DFT results

Formula & Method & Remark & Reaction energy (each species adsorbed separately) [eV] \\
\hline
step from cyclo[C(CHC)CHCHCHCHCH]* and O* (initial state) to cyclo[C(CC)CHCHCHCHCH]* and OH* (final state) on the Mo(111) facet & r2SCAN+rVV10//rev-vdW-DF2 & not checked against measurements & 0.41 \\